Calculated properties

one N atom replacing one O atom in a-InGaZnO4 cooled at a rate of 270 K ps⁻¹, charge -1, as a nitride ion, with N bonded to Ga at 1.93 Å, Zn at 1.96 Å, In at 2.12 Å, In at 2.23 Å; DFT (r2SCAN) (remark: a learned potential made the glass); highest harmonic vibrational frequency of the defect atoms (host fixed) 652 cm⁻¹; Bader charge q_Bader of that N -1.59 e